Simulation summary

MgHf2O5 (space group Cmcm), Hf-on-Mg antisite defect by r2SCAN with HSE06 band edges => (-3/-2) level relative to the valence band maximum 6.18 eV, (-3/-2) level's depth below the conduction band minimum 0.27 eV, (-4/-3) level relative to the valence band maximum 6.27 eV, (-4/-3) level's depth below the conduction band minimum 0.18 eV
Ni2Pd6Ag (space group P-6m2) by r2SCAN => Fermi-level DOS projected onto Ni 3d orbitals (per eV per Ni atom) 0.53, Fermi-level DOS projected onto Pd 4d orbitals (per eV per Pd atom) 0.65, Fermi-level DOS projected onto Ag 4d orbitals (per eV per Ag atom) 0.040
P-43m Cu3TaTe4(110) on Imma NiFe2O4(100) [spinel (110)] by r2SCAN+rVV10 => work of separation per unit area 0.98 J m⁻², dipole-induced potential shift at the interface 0.13 eV
HfMnPt6 (space group P4/mmm) by r2SCAN+SOC => m_orb(Mn) for M ∥ c 0.029 Bohr magnetons, orbital magnetic moment of manganese with spins along the a axis 0.027 Bohr magnetons
Sc4Bi3 (space group I-43d) by r2SCAN+rVV10 => distance to the convex hull 17 meV per atom
BaSnF6 (space group R-3), Al-on-Sn substitution, optimal growth conditions for forming the defect by r2SCAN with HSE06 band edges (remark: further charges may be stable) => formation energy with the Fermi level at midgap 0.09 eV
LaAuTe2 (space group Pbcm), 197Au Mössbauer parameters by r2SCAN+rVV10 => ΔE_Q(Au) 4.07 mm/s, electric field gradient V_zz at Au 37.6 ×10²¹ V/m², η_Q(Au) 0.36
P-3m1 Co2AlSi2(0001) on Fd-3m Si(111) by r2SCAN+rVV10 => dipole-induced potential shift at the interface 0.70 eV
Nb2Ir2Au (space group P4/mbm), 197Au Mössbauer parameters by r2SCAN => ΔE_Q(Au) 1.37 mm/s, electric field gradient V_zz at Au 12.9 ×10²¹ V/m², η_Q(Au) 0.00
film of a-Ti0.9Ta0.1O2.05 on 4H-SiC by r2SCAN with hybrid band edges (remark: a learned potential made the glass; this method failed a lab check: barrier for electrons) => CBM of Ti0.9Ta0.1O2.05 relative to 4H-SiC -0.187 eV
C2/m NbAs2(20-1) on Cm B4C(010) by r2SCAN+rVV10 (remark: this method failed a lab check: work of separation) => work of separation per unit area 2.25 J m⁻²
CaPt2O6 (space group P-31m) by r2SCAN => spin-wave stiffness coefficient 310 meV Å², A_exch 2.1 pJ/m